At the ωB97M-V with measured sublimation enthalpies level, the reaction Co(CH2CHCH2)(CO)3(g) + 1/4 chd(g) → Co(s) + 3/4 C6H6(g) + 3 CO(g) + 5/4 H2(g) (chd: 1,3-cyclohexadiene) (remark: this method missed its lab check) shows a heat of reaction at 298 K (ΔH) of -0.23 eV. At the CCSD(T) with measured sublimation enthalpies and rev-vdW-DF2's formation energy of the solid level, the reaction Ti(CH3)Cl3(g) + 2 SiH3Cl(g) → TiSi2(s) + CH4(g) + 5 HCl(g) shows a heat of reaction at 298 K (ΔH) of 1.82 eV. According to ωB97M-V with measured sublimation enthalpies, MoF$_6$(g) + 3 SiH$_4$(g) → Mo(s) + 3 SiF$_2$(g) + 6 H$_2$(g) (remark: this method missed its lab check) has a heat of reaction at 298 K (ΔH) of -4.21 eV. At the ωB97M-V with measured sublimation enthalpies and rev-vdW-DF2's formation energy of the solid level, the reaction NbCp(CO)4(g) + 10/3 SiH2I2(g) → NbSi2(s) + 5/3 CH3CCH(g) + 4/3 SiI2(g) + 4 CO(g) + 1/2 H2(g) + 4 HI(g) (remark: this method missed its lab check) shows a heat of reaction at 298 K (ΔH) of 6.24 eV. At the CCSD(T) with measured sublimation enthalpies and rev-vdW-DF2's formation energy of the solid level, the reaction ScBr3(g) + 5/6 Si3H8(g) → ScSi(s) + 3/2 SiBr2(g) + 10/3 H2(g) shows a heat of reaction at 298 K (ΔH) of 2.12 eV. According to ωB97M-V with measured sublimation enthalpies, the reaction Ni(iPr-dad)2(g) + 4 H2(g) → Ni(s) + 2 CH3CHCH2(g) + 4 HCN(g) + 6 CH4(g) (iPr-dad: 1,4-diisopropyl-1,4-diazabutadiene) (remark: this method missed its lab check) has a heat of reaction at 298 K (ΔH) of 1.01 eV. According to ωB97M(2) with measured sublimation enthalpies and rev-vdW-DF2's formation energy of the solid, 5 Ti(N(CH$_3$)$_2$)4(g) + 3 Si$_2$H$_6$(g) → Ti$_5$Si$_3$(s) + 20 CH$_3$NCH$_2$(g) + 13 H$_2$(g) + 3 SiH$_4$(g) (remark: the same calculation in ωB97M-V missed its lab check) has a heat of reaction at 298 K (ΔH) of 21.54 eV. At the ωB97M(2) with measured sublimation enthalpies level, the reaction Cu(acac)2(g) + 4 AlCl3(g) → Cu(s) + 4 AlCl(g) + 3 C2H2(g) + 4 CO(g) + 8 HCl(g) (acac: acetylacetonate) (remark: the same calculation in ωB97M-V missed its lab check) shows a heat of reaction at 298 K (ΔH) of 23.79 eV. At the CCSD(T) with measured sublimation enthalpies and rev-vdW-DF2's formation energy of the solid level, the overall reaction 5 MoOCl$_4$(g) + 13 SiH$_4$(g) → Mo$_5$Si$_3$(s) + 5 SiCl$_4$(g) + 5 SiO(g) + 26 H$_2$(g) shows a heat of reaction at 298 K (ΔH) of -17.82 eV. According to CCSD(T) with measured sublimation enthalpies, the reaction Rh(hfac)(CO)2(g) + 3 O3(g) + 9/2 H2(g) → Rh(s) + CF3CHO(g) + CO2(g) + 3 CO(g) + 3 O2(g) + CH4(g) + H2O(g) + 3 HF(g) (hfac: hexafluoroacetylacetonate) has a heat of reaction at 298 K (ΔH) of -12.70 eV. According to ωB97M(2) with measured sublimation enthalpies and rev-vdW-DF2's formation energy of the solid, the reaction 2 Ni(EtCp)2(g) + 3 Al(CH3)3(g) → Ni2Al3(s) + 4 cyclo[C(CHCH3)CHCHCHCH](g) + 5/4 C2H4(g) + 13/2 CH4(g) (remark: the same calculation in ωB97M-V missed its lab check) has a heat of reaction at 298 K (ΔH) of -0.58 eV. According to ωB97M(2) with measured sublimation enthalpies and rev-vdW-DF2's formation energy of the solid, the reaction Co(CH2CHCH2)(CO)3(g) + 2 SiH2I2(g) → CoSi2(s) + 3/2 C2H2(g) + 3 CO(g) + 3 H2(g) + 2 I2(g) (remark: the same calculation in ωB97M-V missed its lab check) has a heat of reaction at 298 K (ΔH) of 8.01 eV.